DFT results

We ran GGA-PBEsol on PaOs₄B₄ in P4₂/n and found that its relative excess of the density of states just below the Fermi level over that just above is -50 % and its min(DOS just below EF, DOS just above EF) is 0.29 per eV per atom.